Simulation summary

DFT-r2SCAN gives the (001) surface of Cu4NiPt4 [I4/mmm, tetragonal] (slab thickness = 5.5 Å) (remark: doubtful) a work function of 5.05 eV.
r2SCAN+rVV10 predicts that the (010) surface of CuLaO3 [Ama2, orthorhombic] (slab thickness = 19.0 Å) has a surface energy of 1.22 J/m2.
HSE06+D3(BJ) gives the Vac_Zr^0 defect (next to 6 Te) in Zr3Se2Te4 [P-3m1, trigonal] (relative to the pure elements, supercell of 36 atoms) (remark: doubtful: it includes the strain energy of another functional's geometry) a defect formation energy of 6.15 eV.
MGGAC predicts that Ga5Fe2Ba [C2/m, monoclinic] has a density of states within about 0.4 eV of the Fermi level of 0.498 states/eV per atom, a spin polarisation near the Fermi level of -40.51 % and a largest spin moment on one atom of 2.283 μB.
DFT-HSE06 gives α-GeTe a calculated widest gap near the Fermi level of 0.886 eV and a calculated gap between filled and empty levels of 0.886 eV. In the lab, GeTe (R3m) shows an optical gap of 0.5 eV.
DFT-HSE06 predicts that In substituting for Ag in Au3Ag2Bi3 [P63/mcm] (1 in 8) has a substitution energy of -0.11 eV.
MACE-MPA-0 (machine-learned potential) gives the (001) surface of NiHf3Ge2 [Pnma, orthorhombic] (slab thickness = 10.2 Å) a surface energy of 1.71 J/m2.
DFT-r2SCAN predicts that LuFr3F6 [I4/m, tetragonal] has a lattice constant a of 6.910 Å and a lattice constant c of 10.20 Å.
DFT-r2SCAN predicts that the (110) surface of Mg2Sc2Pd [I4/mmm] (4.6 Å film) has a work function of 3.33 eV.
DFT-r2SCAN predicts that the (110) surface of Zn2Pt3 [P4/mmm, tetragonal] (slab thickness = 6.0 Å) has a calculated band gap of 0.00 eV.
PET-OMAD-S+D3(BJ) (machine-learned potential) gives GaZn2PN4 [Pmn2_1, orthorhombic] an energy of formation of -0.61 eV/atom.
DFT-PBEsol predicts that NiCo2Fe [P4mm, tetragonal] has a longitudinal speed of sound in a polycrystal of 6.304 km/s, a transverse speed of sound in a polycrystal of 3.410 km/s and an elastic Debye temperature of 516.0 K.
WC gives the Pt_Si defect in chalcopyrite ZnSiP2 [I-42d, tetragonal] (1 in every 10 substituted) (remark: doubtful: it includes the strain energy of another functional's geometry) a substitution energy of 1.69 eV.
DFT-r2SCAN predicts that Os substituting for Ru in Zr2RuZn [P4/mmm] (1 in 8) has a lattice constant a of 3.274 Å, a lattice constant c of 6.673 Å, a mean distance from the doped site to its 8 nearest neighbours of 2.827 Å and a change in volume per atom of 0.070 %.
DFT-HSE06 gives ZnZr3O [Cmcm, orthorhombic] an energy of formation of -1.27 eV/atom.
DFT (LDA) gives the Hg_Zn defect in ordered Cd0.5Zn0.5Te [P3m1, trigonal] (1 in every 9 substituted) (remark: doubtful: it includes the strain energy of another functional's geometry) a substitution energy of 0.45 eV.
DFT-r2SCAN predicts that the Se_O defect in Cu6LuO8 [I4/mmm, tetragonal] (1 in every 16 substituted) has a density of states within about 0.4 eV of the Fermi level of 0.422 states/eV per atom.
DFT-r2SCAN predicts that the (101) surface of Co4PdAl5 [P4/mmm] (5.5 Å film) has a net moment of 0.43 μB/atom.
DFT-HSE06 gives ordered Mg3In0.5Al0.5 [P4/mmm, tetragonal] an energy of formation of -0.05 eV/atom.
DFT-PBEsol predicts that the (110) surface of Ga-III (slab thickness = 14.0 Å) (remark: doubtful) has a density of states within about 0.2 eV of the Fermi level of 0.431 states/eV per atom.
rev-vdW-DF2 gives the In_Sn defect (site 2 of 2) in Sn3Ag2Se8 [C2/m, monoclinic] (1 in every 6 substituted) (remark: doubtful: it includes the strain energy of another functional's geometry) a substitution energy of 0.08 eV.
DFT-r2SCAN predicts that SrCa2PSb [P4mm] has a shear modulus (Hill average) of 16.60 GPa, a Young's modulus (Hill average) of 41.92 GPa, an elastic constant C11 of 78.24 GPa, an elastic constant C12 of 9.66 GPa, an elastic constant C13 of 19.03 GPa and an elastic constant C33 of 31.35 GPa.
DFT-HSE06 gives the (11-20) surface of Hf3NbAl2 [P-3m1] (9.5 Å film) (remark: doubtful: it includes the strain energy of another functional's geometry) a surface energy of 2.00 J/m2.
DFT-PBEsol gives Ni3Ta2 [P4/nmm, tetragonal] a density of states within about 0.2 eV of the Fermi level of 0.491 states/eV per atom, a shear modulus (Hill average) of 87.29 GPa, a Young's modulus (Hill average) of 232.9 GPa, an elastic constant C11 of 298.4 GPa, an elastic constant C12 of 225.1 GPa and an elastic constant C13 of 168.3 GPa.
DFT-r2SCAN predicts that ScCoAl5 [P4/mmm] has a density of states within about 0.4 eV of the Fermi level of 0.308 states/eV per atom.
DFT-PBEsol gives ordered VTa0.5Nb0.5O4 [Cmm2, orthorhombic] a density of states within about 0.4 eV of the Fermi level of 0.362 states/eV per atom, a spin polarisation near the Fermi level of 84.78 % and a largest spin moment on one atom of 1.671 μB.
DFT-r2SCAN predicts that the Va_V^0 defect in VTa4N5 [P-6m2, hexagonal] (simulation box of 40 atoms) has a density of states within about 0.4 eV of the Fermi level of 0.237 states/eV per atom, a spin polarisation near the Fermi level of 34.69 %, a net spin moment of the cell of 1.707 μB and a largest spin moment on one atom of 0.616 μB.
DFT-PBEsol predicts that CoCr3NbTa [P2/m, monoclinic] has a net moment of 0.08 μB/atom.
DFT-r2SCAN predicts that the Vac_N^0 defect in willemite-II Si3N4 [I-43d, cubic] (simulation box of 28 atoms) has a net spin moment of the cell of 1 μB and a largest spin moment on one atom of 0.103 μB.
DFT-PBEsol predicts that a neutral Ti vacancy (site 1 of 3) in Ti2S3 [P-31c] (40-atom cell) has a density of states within about 0.4 eV of the Fermi level of 0.518 states/eV per atom.
vdW-DF-cx predicts that the (100) surface of Al2AgCo [I-4m2, tetragonal] (slab thickness = 11.0 Å) has a density of states within about 0.2 eV of the Fermi level of 0.382 states/eV per atom.
AM05 gives the Vac_F^0 defect in a sheet of YFBr2 (relative to the pure elements, supercell of 36 atoms) (remark: doubtful: it includes the strain energy of another functional's geometry) a defect formation energy of 6.85 eV.